Calculated properties

r²SCAN+D3(BJ) run on MgCaLi2Br5Cl in P1, no. 1 (remark: doubtful: it includes the strain energy of another functional's geometry) finished: Li2CaMgCl6–Li2CaMgBr6 mixing energy (R3 endmembers as reference) = 0.971 meV per atom